Computed values

r2SCAN predicts that HfNbC2 in P4/mmm, no. 123 has a wavenumber of the lowest-lying optical phonon at the Brillouin zone centre (negative if imaginary) of 187.4 cm^-1.

PET-OMat-S (machine-learned potential) gives Sc5In2N7 in R-3m, no. 166 a wavenumber of the lowest-lying optical phonon at the Brillouin zone centre (negative if imaginary) of 70.92 cm^-1.

SevenNet-l3i5+D3(BJ) (machine-learned potential) gives wurtzite cadmium(II) sulfide ((10-10) plane strained biaxially by +2%, remaining dimensions unchanged) a wavenumber of the lowest-lying optical phonon at the Brillouin zone centre (negative if imaginary) of 39.14 cm^-1.

PBE gives rock-salt ScN in Fm-3m (-3% biaxial strain in the (001) plane) a wavenumber of the lowest-lying optical phonon at the Brillouin zone centre (negative if imaginary) of 189.3 cm^-1.

PBEsol gives Mg2SSe in R3m, no. 160 a wavenumber of the lowest-lying optical phonon at the Brillouin zone centre (negative if imaginary) of 65.25 cm^-1, a mean high-frequency relative permittivity of 4.441, a n∞ (orientational average) of 2.107 and a Δn (ne − no) of -0.005.

PBEsol predicts that InGa3AlP5 in R3m, no. 160 has a wavenumber of the lowest-lying optical phonon at the Brillouin zone centre (negative if imaginary) of 46.60 cm^-1.

PET-OMat-S (machine-learned potential) predicts that NaAgCr2F8 in Immm has a wavenumber of the lowest-lying optical phonon at the Brillouin zone centre (negative if imaginary) of 80.38 cm^-1.

r2SCAN gives SnSi4C5 in P3m1, no. 156 a wavenumber of the lowest-lying optical phonon at the Brillouin zone centre (negative if imaginary) of 107.6 cm^-1.

CHGNet 0.3.0 (machine-learned potential) predicts that CoAl3 in Pm-3m (-3% uniaxial strain along [111]) has a wavenumber of the lowest-lying optical phonon at the Brillouin zone centre (negative if imaginary) of -93.63 cm^-1.

PBE+D3(BJ) gives NaInBr4 in P3m1, no. 156 (uniaxial strain ε = -1.5% along [11-20]) a wavenumber of the lowest-lying optical phonon at the Brillouin zone centre (negative if imaginary) of 30.59 cm^-1.

MACE-MPA-0 (machine-learned potential) predicts that CsInHf2O6 in P4/mmm has a wavenumber of the lowest-lying optical phonon at the Brillouin zone centre (negative if imaginary) of -106.3 cm^-1.

PBEsol predicts that Li3Pb in Fm-3m, no. 225 (lattice fixed to that of Li3Ge) has a wavenumber of the lowest-lying optical phonon at the Brillouin zone centre (negative if imaginary) of 271.3 cm^-1.